{"compound": "clean Si(001)-2×1", "system": "band of the rock of CH3 bonded to Si (mixed with the wag of SiH2 bonded to C and Ge; 2 modes per cell) at the reacting site after the step SiH3CH3(g) → SiH2CH3* + H* (at the two atoms of one dimer (bare Si and bare Ge)), 2.4 nm² cell", "method": "DFT (PBEsol)", "remark": "not checked against measurements; the product may have lower forms", "integrated IR absorption intensity per cell, polarised along the surface normal [km/mol]": 100}
{"compound": "AlGa3P4", "space_group": "P-43m", "system": "platinum replacing aluminum (PtAl), alloy with an ordered atomic arrangement", "method": "G0W0@r2SCAN + r2SCAN relaxation energies", "remark": "spin-orbit coupling matters here, and is left out; less sure for a partly filled d or f shell; a lower state may be missing; a charge may not be stable; not converged with the cell's size; not checked against measurements", "(+1/0) defect level above the top of the valence band [eV]": 0.86, "acceptor ionization energy (0/-1) [eV]": 1.04}
{"compound": "α-cristobalite SiO2(101) with 4.9 single silanols per nm²", "system": "reaction O-SiMe(OMe)2* + O3 → O-Si(OMe)2(OOOMe)* (oxidant's insertion; following O-H* + SiMe(OMe)3 → O-SiMe(OMe)2* + MeOH; the grafted Si is bonded to one O of the surface), 1.63 nm² cell", "method": "r2SCAN+rVV10", "remark": "not checked against measurements; a spin crossing wasn't calculated; one determinant describes ozone poorly; other bonds change too", "Ea (relative to the adsorbed state) [eV]": 0.90, "relative energy of the transition state (zero = separated reactants) [eV]": 0.59, "reverse activation barrier Ea(rev) [eV]": 3.44, "overall energy barrier (largest rise from any state to a later one) [eV]": 0.90}
{"compound": "planar-constrained hexagonal h-Zn0.67Mg0.33O doped with La on 4.17% of cation sites and charge-balanced by 2.08% cation vacancies", "system": "unstressed, disorder represented by a single Zn29Mg16La2O48 quasirandom cell", "method": "DFT-LDA", "remark": "not checked against measurements", "unit-cell edge length a [Å]": 3.436, "lattice constant c [Å]": 4.349}
{"compound": "first transition state in the aqueous cleavage of the Si-O bond of SiH(SiH3)2-OH (a cluster model of silicon) by water (helped by H3PO4)", "system": "3 further explicit waters, etchant at 1 mol/L, associative path; at this point: Si-O forms and H transfer", "method": "ωB97M-V/SMD//B3LYP-D4", "Wiberg bond index (WBI) for the Si-O bond to the departing group": 0.56, "intrinsic atomic orbital (IAO) charge on the Si center [e]": 0.61, "charge of the departing O atom in the intrinsic atomic orbital basis [e]": -0.76, "bond order (Wiberg) of the nascent Si–O bond": 0.14}
{"compound": "fragmentation of adsorbed Al(CH3)2Cl into Al(CH3)Cl and CH3 adspecies on Al-terminated NiAl(100)", "method": "harmonic transition-state theory on r2SCAN+rVV10//rev-vdW-DF2", "remark": "the same calculation in rev-vdW-DF2 missed its lab check on barriers; it probably has a faster way to split", "lg(k_fwd/s⁻¹) at 200 °C": 12.2, "lg(k_fwd/s⁻¹) at 300 °C": 12.2, "lg(k_fwd/s⁻¹) at 400 °C": 12.2, "300 °C reverse rate constant per site at unit coverages, log10(k/s⁻¹)": 7.9, "log10 of the probability of reaction per surface impingement from the gas at 300 °C": 0.0}
{"compound": "the reaction CH3C(CH2)CH2* → tmm* + H* on Hf/N-terminated HfN(100)", "system": "tmm: trimethylenemethane", "method": "RPBE//rev-vdW-DF2", "remark": "not checked against measurements", "energy change of the surface reaction, each species adsorbed on its own [eV]": -0.13}
{"compound": "bare monoclinic HfO2(001)", "system": "surface O atom (bonded to 2 Hf, and to Si of the adsorbate; 0.5 Å below the adsorbate-free surface's top heavy atom) beside intact adsorbed Si(OEt)4, coverage 0.95 per nm²", "method": "r2SCAN+rVV10", "remark": "the surface is metastable, as it has a lower form; partly dissociated, with a bond stretched by over 18%; at best metastable, as a reacted form is lower", "length of the shortest oxygen–hafnium bond [Å]": 2.24, "O-Hf bond length (max) [Å]": 2.25, "distance from surface O to the bonded Si atom of the adsorbate [Å]": 1.65}